Calculated properties

* InGaZnO4 (amorphous, quench rate = 270 K/ps), O atom (bonded to 2 In and 1 Ga; to 3 In and 1 Ga without the defect; 3.46 Å from the defect) at interstitial H (charge +1; as a hydroxyl; nearest metals Zn at 2.6 Å, Zn at 2.6 Å, Zn at 2.7 Å, In at 2.9 Å and Ga at 3.1 Å): r2SCAN meta-GGA (remark: not checked against measurements; a learned potential made the glass; without the cell's charged background, about 0.2 eV higher per unit of positive charge; with the core hole its sign may differ) initial-state O 1s binding energy relative to the average for oxygen in the defect-free film 0.41 eV, initial-state contribution to the O 1s binding energy shift, referenced to the same atom with no defect present 0.03 eV